Computed values

In2SeS (space group R3m)
functional: r2SCAN+D3(BJ)
calculated minimum direct band gap: 0.918 eV

Mg3Zn5SSe7 (space group Pm), -1.5% biaxial strain in the (010) plane
functional: PBE0@PBE
calculated minimum direct band gap: 3.347 eV